Simulation summary

Compound & Case & Theory & Remark & Result \\
\hline
otherwise hydrogen-covered (110) surface of silicon & reaction F* + H* → HF(g) (recombinative desorption) at two bonded surface atoms (Si-F and Ge-H), calculated in a cell of 1.25 square nanometers & transition-state theory on r2SCAN+rVV10 & this method missed its lab check on barriers; the products lie above the transition state & log10 of the first-order rate constant for barrier crossing in 1/s at 400 °C -7.1; log10 of the first-order rate constant for barrier crossing in 1/s at 600 °C -2.4; log10 of the first-order rate constant for barrier crossing in 1/s at 800 °C 0.6; log10 of the first-order rate constant for barrier crossing in 1/s at 1000 °C 2.6 \\
saturated AlN(10-10) with one Al–NH$_2$ bond per topmost Al and one N–H bond per topmost N & gain peak (mostly the less bonded N-H stretch of hydrogen-bonded NH2 bonded to Al) in the infrared difference spectrum (after less before, reacting groups only, field normal to the surface, 20 cm-1 line width) of the step N-H* + SiMe3(NMe2) → N-SiMe3* + HNMe2, cell covering 0.9 square nanometres & r2SCAN+rVV10 & the product may have lower forms & harmonic wavenumber 3590 1/cm \\